Within r²SCAN, SrCoAuP in P4/nmm, tetragonal is found to have a K_0 of 81 GPa. Within r²SCAN+rVV10, AlSiS in R-3m, rhombohedral is found to have a K_0 of 43 GPa. La2ScPt4Ge3 in P-4m2, tetragonal was studied in r²SCAN, where its K_0 equals 123 GPa. Within r²SCAN, YSc2Hf3N6 in C2/m, monoclinic is found to have a K_0 of 235 GPa. CaLaPd2Ge4 in Amm2, orthorhombic was studied in r²SCAN, where its K_0 equals 87 GPa. SrSnO3 in P21/c was studied in r²SCAN, where its K_0 equals 122 GPa. Within r²SCAN, Sr2Au3In2 in Cmcm, orthorhombic is found to have a K_0 of 62 GPa. Within r²SCAN, La4Rh2Au5 in P2/m, monoclinic is found to have a K_0 of 66 GPa.